Simulation summary

Rb2In2As2O in C2/m; r2SCAN+rVV10; electron DOS mass m$_{de}$: 0.17 mₑ; N$_c$ at 300 K: 1.8e+18 cm^-3; energy difference between the first and second conduction bands: 0.68 eV; hole effective mass m$_p$*: 0.94 mₑ; valence-band density-of-states effective mass: 3.1 mₑ; VB effective density of states at 300 K: 1.4e+20 cm^-3